Simulation summary

SevenNet-l3i5 (machine-learned potential) gives TmMn2B2C (I4/mmm) (remark: doubtful: it relaxed to a cell whose proportions differ from the given one's by over 8%) a formation energy of -0.36 eV/atom.

MACE-MPA-0 (machine-learned potential) predicts that Pd4VSi (Pmmn) (remark: not the ground state) has a formation energy of -0.33 eV/atom.

LDA gives ScIn2Bi2As (P-6m2) a formation energy of -0.16 eV/atom.

PET-OMAD-S (machine-learned potential) predicts that GaInScN3 (P3m1, #156) has a formation energy of -0.66 eV/atom.